Within DFT (PBE), monoclinic TaNbAsSb in Pc is found to have a theoretical density of 9.962 g/cm³, a mean nearest-neighbour (NN) spacing of 2.680 Å, an a of 5.102 Å, a cell parameter along the b axis of 5.111 Å, a unit-cell parameter c of 6.537 Å and a β (conventional cell) of 113.0 °.
cubic V4Ni4SnSi3 in P-43m (-2.4% uniaxial strain along [111], other dimensions held) was studied in DFT (PBE), where its net magnetic moment μ equals 0.32 Bohr magnetons per atom.
rhombohedral Zn3InGaO6 in R3m (+1.5% uniaxial strain along [0001]) was studied in DFT (PBE), where its atomic volume equals 12.4 Å³ per atom.
Within DFT (PBEsol), cubic MnFeTi4O8 in F-43m is found to have an a of 8.433 Å, a theoretical density of 4.765 g/cm³, a mean nearest-neighbour (NN) spacing of 1.980 Å, a min. Ti–1NN distance of 2.028 Å and a first-shell Ti bond distance (max.) of 2.040 Å.